Computed values

Compound & Symmetry & System & Theory & Remark & Result \\
\hline
clean (-111) surface of ZrO2 in the monoclinic phase & - & band of the antisymmetric C-H stretch of CH3 bonded to N (the lower in wavenumber of 2 such; one mode per cell) at the reacting site after the step SiMe3(NMe2) → SiMe3* + NMe2*, simulation cell of 1.3 nm² & DFT (PBEsol) & not checked against measurements; the product may have lower forms & surface-normal component of the infrared intensity per cell 10 km/mol \\
HfO2(001) (monoclinic, clean surface) & - & surface O atom (bonded to Hf, and to C of the adsorbate; 0.6 Å above the adsorbate-free surface's top heavy atom) beside intact adsorbed Mo(CO)6, surface concentration Γ = 0.95 nm⁻² & HSE06 ΔSCF on r2SCAN+rVV10 geometries & its lab check passed, but had no case like this; the surface is metastable, as it has a lower form; a bond of the surface opens & O 1s BE (vs. E_vac of the adsorbate-free surface, one-point calibration to experiment) 537.25 eV; O 1s CLS relative to the substrate component 1.20 eV \\
antipolar orthorhombic Pbca ZrO2 with 3.12% uncompensated O vacancies on the O sites & - & lattice-matched to the (001) plane of the polar phase at -2% biaxial strain, in its own lowest-energy orientation, Zr32O62 supercell & DFT (r2SCAN) & not checked against measurements & total energy relative to the ferroelectric orthorhombic (Pca2_1) film -37.6 meV per formula unit \\
titanium disilicide & Fddd & randomly placed Ta atoms on Ti sites, 11.9 defects per 100 lattice sites, i.e. 36% of the Ti sublattice & r2SCAN on PBEsol geometries & - & N(EF) 0.17 states/(eV atom) \\
a-In-Ga-O (cation ratio In:Ga = 1:5) & - & O atom (bonded to 1 In and 2 Ga at 1.85 to 2.05 Å), pristine, quenched model 8 & LAK on r2SCAN geometries & such values missed their lab check; a learned potential made the glass & NQCC C_Q for ¹⁷O 4.67 MHz \\
bare Au(111) & - & ordered monolayer of the sulfonic acid C12H26O3S (R-SO3H → RSO3* + ½ H2, R = dodecyl) & r2SCAN+rVV10 on rev-vdW-DF2 geometries & not checked against measurements; without the herringbone reconstruction; a small difference, which magnifies errors & ΔE_rxn per additional molecule for a coverage change from 3.43 to 3.92 nm⁻² (exothermic if negative) -1.5 eV; ΔE_rxn per additional molecule for a coverage change from 3.92 to 4.58 nm⁻² (exothermic if negative) -2.0 eV \\
the gas-phase protolysis NbH2F3 + H2 → NbH3F2 + HF & - & - & r2SCAN-D4//ωB97X-D3(BJ) & the same calculation in ωB97M-V missed its lab check on activation energies; the saddle lies below the separated products & singlet TS enthalpy relative to isolated reactants (T = 298 K) 117.5 kJ mol⁻¹ \\
amorphous In-Ga-Zn-O (In:Ga:Zn = 2:1:3) & - & O atom (bonded to 2 In and 2 Zn at 2.00 to 2.18 Å), pristine, quenched model 6 & LAK on r2SCAN geometries & such values missed their lab check; a learned potential made the glass & NQCC C_Q for ¹⁷O 1.62 MHz \\